At the r²SCAN, for the best-conducting or the mean polarisation level, rhombohedral AgSbTe2 (space group R-3m, rhombohedral) shows a photon energy for an interband contribution of 1 to the imaginary permittivity (light polarized along the best-conducting direction or polarization-averaged) of 0.70 eV. According to r²SCAN, for the best-conducting or the mean polarisation, monoclinic La5S7 (space group C2/m, monoclinic) has a photon energy for an interband contribution of 1 to the imaginary permittivity (light polarized along the best-conducting direction or polarization-averaged) of 2.10 eV and a lowest plasmon energy (best-conducting or mean polarization) of 1.05 eV. At the r²SCAN, for the best-conducting or the mean polarisation level, Na3Ta12O31 (space group Pm) shows a photon energy for an interband contribution of 1 to the imaginary permittivity (light polarized along the best-conducting direction or polarization-averaged) of 3.67 eV and a lowest plasmon energy (best-conducting or mean polarization) of 0.89 eV. At the r²SCAN, for the best-conducting or the mean polarisation level, tetragonal Sr2Nb5O9 (space group P4/mmm, tetragonal) shows a photon energy for an interband contribution of 1 to the imaginary permittivity (light polarized along the best-conducting direction or polarization-averaged) of 0.53 eV. At the r²SCAN+rVV10, for the best-conducting or the mean polarisation level, orthorhombic BiInO4 (space group Cmmm, orthorhombic) shows a photon energy for an interband contribution of 1 to the imaginary permittivity (light polarized along the best-conducting direction or polarization-averaged) of 0.77 eV.